Calculations on the C_{Si}-V_{N} associate in beta-Si3N4 (charge +3, on the N site with 3 Si at 1.73 Å, atom: N with 1 C at 1.40 Å and 2 Si at 1.82 to 1.84 Å, 1.4 Å from the defect) with r2SCAN yield a ground-state q_Bader(N) of -1.81 e and a change in N Bader charge relative to the perfect crystal of 0.50 e.

With r2SCAN, we obtain for the Ge_{Al}-V_{N} associate in AlN (in the q = +2 charge state) a 2-atom average of the N net atomic charge (Bader) at 3.6 Å from the defect center of -2.42 e and a 2-atom average of the N net atomic charge (Bader) at 3.8 Å from the defect center of -2.41 e.

Calculations on an N atom (in a molecule with no bond to the surface; bonded to 2 C and Si; accepting an H bond from O; one of 2 alike) of intact adsorbed SiMe2(NMe2)2 on amorphous SiO2 with 4.1 OH per nm² (coverage 0.69 per nm²) with r2SCAN on r2SCAN+rVV10 geometries (remark: one small patch, and a learned potential made the glass; the surface is metastable, as it has a lower form) yield a Bader atomic charge q(N) in the electronic ground state of -1.51 e, a Bader charge of N with the core hole (hole charge included) of -1.32 e, a screening electrons gained by the adsorbate with the core hole (Bader count, which overstates charge transfer) of 0.10 and a max–min spread in initial-state N 1s chemical shifts among like atoms of 0.14 eV.

Calculations on the S_{N}-V_{N} associate in GaN (in the q = 0 charge state) with r2SCAN yield a 2-atom average of the N net atomic charge (Bader) at 3.4 Å from the defect center of -1.59 e, a 2-atom average of the Ga net atomic charge (Bader) at 3.4 Å from the defect center of 1.54 e, a Bader charge on a single N atom at 4.1 Å from the defect centre of -1.62 e, a Bader charge on a single N atom at 4.2 Å from the defect centre of -1.61 e, a 2-atom average of the N net atomic charge (Bader) at 4.4 Å from the defect center of -1.60 e and a 2-atom average of the N net atomic charge (Bader) at 4.7 Å from the defect center of -1.61 e.